r2SCAN+U run on MgVO3 (space group P-1) finished: average atomic basin volume of magnesium from Bader analysis = 4.7 Å³, average atomic basin volume of vanadium from Bader analysis = 6.9 Å³, average atomic basin volume of oxygen from Bader analysis = 12.8 Å³
r2SCAN run on PbOsO3 (space group Fd-3m) finished: average atomic basin volume of lead from Bader analysis = 24.0 Å³, average atomic basin volume of osmium from Bader analysis = 11.2 Å³, average atomic basin volume of oxygen from Bader analysis = 11.3 Å³
r2SCAN run on In2CuBa3 (space group C2/c) finished: average atomic basin volume of barium from Bader analysis = 35.3 Å³, average atomic basin volume of copper from Bader analysis = 33.2 Å³, average atomic basin volume of indium from Bader analysis = 45.5 Å³
r2SCAN run on Hf4InC2Te (space group P-6m2) finished: average atomic basin volume of hafnium from Bader analysis = 13.8 Å³, average atomic basin volume of indium from Bader analysis = 28.9 Å³, average atomic basin volume of carbon from Bader analysis = 14.9 Å³, average atomic basin volume of tellurium from Bader analysis = 26.8 Å³
r2SCAN run on Ni2Ca2Sr (space group C2/c) finished: average atomic basin volume of strontium from Bader analysis = 24.0 Å³, average atomic basin volume of calcium from Bader analysis = 23.0 Å³, average atomic basin volume of nickel from Bader analysis = 34.9 Å³
r2SCAN+rVV10 run on NbTiCu6Te8 (space group P-4m2) finished: average atomic basin volume of copper from Bader analysis = 16.1 Å³, average atomic basin volume of titanium from Bader analysis = 11.2 Å³, average atomic basin volume of niobium from Bader analysis = 15.8 Å³, average atomic basin volume of tellurium from Bader analysis = 35.5 Å³
r2SCAN run on V3TlS5 (space group C2/m) finished: average atomic basin volume of thallium from Bader analysis = 28.4 Å³, average atomic basin volume of vanadium from Bader analysis = 9.6 Å³, average atomic basin volume of sulfur from Bader analysis = 23.1 Å³
r2SCAN run on Sn4InMg8 (space group Pm-3m) finished: average atomic basin volume of magnesium from Bader analysis = 8.5 Å³, average atomic basin volume of indium from Bader analysis = 31.8 Å³, average atomic basin volume of tin from Bader analysis = 57.1 Å³
r2SCAN run on Y2MnNi2 (space group Immm) finished: average atomic basin volume of yttrium from Bader analysis = 16.4 Å³, average atomic basin volume of manganese from Bader analysis = 19.2 Å³, average atomic basin volume of nickel from Bader analysis = 21.1 Å³
r2SCAN run on ZnNiCaSi2 (space group I-4m2) finished: average atomic basin volume of calcium from Bader analysis = 12.8 Å³, average atomic basin volume of nickel from Bader analysis = 15.3 Å³, average atomic basin volume of zinc from Bader analysis = 14.3 Å³, average atomic basin volume of silicon from Bader analysis = 19.1 Å³
r2SCAN run on MgPa2Sb2N2 (space group C2/m) finished: average atomic basin volume of protactinium from Bader analysis = 19.5 Å³, average atomic basin volume of magnesium from Bader analysis = 5.7 Å³, average atomic basin volume of antimony from Bader analysis = 35.2 Å³, average atomic basin volume of nitrogen from Bader analysis = 13.5 Å³
r2SCAN run on Al5Fe5Y2 (space group Pmmm) finished: average atomic basin volume of yttrium from Bader analysis = 15.8 Å³, average atomic basin volume of iron from Bader analysis = 19.1 Å³, average atomic basin volume of aluminum from Bader analysis = 13.5 Å³